{"formula": "Ba2Fe4AsP3", "sg": "Amm2", "xc": "DFT (r2SCAN)", "resistivity times mean free path along worst axis [×10⁻¹⁶ Ω m²]": 127}
{"formula": "SrMgCuSn2", "sg": "I-4m2", "xc": "DFT (r2SCAN)", "resistivity times mean free path along worst axis [×10⁻¹⁶ Ω m²]": 34.9}
{"formula": "Ca2Zn2Ge", "sg": "C2/m", "xc": "DFT (r2SCAN)", "resistivity times mean free path along worst axis [×10⁻¹⁶ Ω m²]": 64.6}
{"formula": "CaAg3Zn", "sg": "I4mm", "xc": "DFT (r2SCAN)", "resistivity times mean free path along worst axis [×10⁻¹⁶ Ω m²]": 14.4}